1. non-crystalline InGaZnO4, O atom (bonded to 2 Ga and 1 Zn; 3.20 Å from the defect) at an O vacancy (charge 0; the missing O was bonded to 1 Ga and 2 Zn; nearest metals Zn at 1.8 Å, Zn at 2.4 Å, Ga at 3.5 Å, Zn at 3.6 Å and Zn at 3.6 Å): LAK on r2SCAN geometries (remark: such values missed their lab check; a learned potential made the glass; it may ionize in a larger cell; includes a lasting rearrangement of the glass) ¹⁷O quadrupolar coupling constant C_Q 4.17 MHz